Simulation summary

crystal & symmetry & theory & result \\
\hline
Cs2RbTl3Cl6 & C2/m & r²SCAN+rVV10 & volume 35 Å³ per atom \\
V9GaGeSi & Pmm2 & r2SCAN & average partial charge on vanadium by Bader partitioning 0.45 e; average partial charge on gallium by Bader partitioning -1.18 e; average partial charge on germanium by Bader partitioning -1.42 e; average partial charge on silicon by Bader partitioning -1.48 e \\
RhAuSb4 & P21/c & r2SCAN & volume 23 Å³ per atom \\
teepleite (Na2[B(OH)4]Cl) & - & r2SCAN & electron effective mass for density of states calculations 0.50 m_0; effective density of states at the conduction band edge at 300 K 8.8e+18 cm^-3; spacing of the two lowest CBs 1.25 eV; hole eff. mass 5.0 m_0; DOS effective mass m*_DOS (holes) 6.7 m_0; N_v at 300 K 4.4e+20 cm^-3 \\
SrCaGeS4 & P21/m & r2SCAN & hull distance 26 meV per atom; cohesive energy E_c 4.39 eV/atom; crystallographic density D_x 3.21 g/cm3 \\
CuZn2 & C2/m & r2SCAN & minimum Zn–Zn interatomic distance 2.56 Å; nearest-neighbour Cu–Zn distance 2.57 Å \\
VRh4Ge2 & R-3m & r2SCAN & Fermi-level DOS projected onto V 3d orbitals (per eV per V atom) 0.49; Fermi-level DOS projected onto Rh 4d orbitals (per eV per Rh atom) 0.27; Fermi-level DOS projected onto Ge 4s orbitals (per eV per Ge atom) 0.006; Fermi-level DOS projected onto Ge 4p orbitals (per eV per Ge atom) 0.077 \\
Ba2HfO2S2 & I4/mmm & r2SCAN & Ba 5p orbital occupancy per atom 5.9; band center ε_5p − E_VBM of occupied Ba states -11.18 eV; Hf 5d orbital occupancy per atom 2.0; band center ε_5d − E_VBM of occupied Hf states -3.00 eV; O 2p orbital occupancy per atom 5.1; band center ε_2p − E_VBM of occupied O states -2.64 eV \\
NaP4N7 & C2/c & r2SCAN & average partial charge on sodium by Bader partitioning 0.89 e; average partial charge on phosphorus by Bader partitioning 3.65 e; average partial charge on nitrogen by Bader partitioning -2.22 e \\
CsLiLa2O4 & Cmcm & r2SCAN & average partial charge on cesium by Bader partitioning 0.79 e; average partial charge on lithium by Bader partitioning 0.88 e; average partial charge on lanthanum by Bader partitioning 2.05 e; average partial charge on oxygen by Bader partitioning -1.44 e \\
Rb2SrThO4 & P2/m & r2SCAN & formation energy from the elements -2.8 eV/atom \\
Cu3NbSeS3 & R3m & r2SCAN & C11 74.2 GPa; C12 21.0 GPa; C13 29.5 GPa; C33 72.4 GPa; C44 34.6 GPa; C14 8.8 GPa \\